Calculated properties

According to G₀W₀@r2SCAN, with spin-orbit coupling where it matters, averaged at 300 K, over all directions, As2 Ba1 Ca1 In4 P2 in P-3m1 (start: r²SCAN, carriers: holes) has a mean hole mass by G0W0 of 0.17 mₑ.
According to AMSET without the carriers' screening of phonons (r2SCAN's bands fitted to HSE06's, with spin-orbit coupling), Br1 Ca1 Sb1 Zn1 in P-3m1 (temperature: 900, bands: hse06, carriers: electrons, doping: 19) has a rate at which polar phonons scatter electrons in the pure crystal at 900 K of 188.1 per ps and a Seebeck coefficient with 10¹⁹ electrons per cm³ at 900 K by AMSET of -350 μV/K.
At the r2SCAN+U level, Cu1 Ho1 O3 in Pbcm shows a density of 7.74 g/cm³ and an energy above competing phases of 40 meV/atom.
At the r2SCAN with independent particles and HSE06's gap level, Ga1 N3 in I4/mcm shows a spread of the onset of absorption between polarisations of 0.53 eV, an electronic permittivity by independent particles of 5.85, a limiting solar efficiency of a film 500 nm thick of 12.5 % and an absorption coefficient at 589 nm of 2.44 per μm.